At the DFT-PBEsol level, MoFe₂Co₂ intermetallic in No. 2 (remark: doubtful: the cell and its end members may not have kept one structure) shows a mixing enthalpy with respect to I4/m MoFe₄ and I4/m MoCo₄ of 59.71 meV atom⁻¹.